Simulation summary

a-MoO₃ (4.1 OH/nm², model of Mo native oxide) vs. a-SiO₂ (4.1 OH/nm²), initial uptake of HfCl4 after the inhibitor trimethoxy(propyl)silane (100 Pa; a full layer wherever it stays), precursor at 10 Pa by transition-state theory on r²SCAN+rVV10 (no better than guessing on published processes) (remark: this method missed its lab check on sticking probabilities; first steps on ideal surfaces, not a film's selectivity; one patch of a glass that a learned potential made; the slab has a lower form; this approach missed its lab check on selectivity; uptake on oxidised Mo is rough) => decades of uptake selectivity, oxidised Mo over SiO₂, at 150 °C 0.0, decades of uptake selectivity, oxidised Mo over SiO₂, at 250 °C -0.1, decades of uptake selectivity, oxidised Mo over SiO₂, at 350 °C -0.2